Calculated properties

Tl3TeBr (C2/m); DFT (LDA) (remark: doubtful: it includes the strain energy of another functional's geometry); formation energy -0.43 eV per atom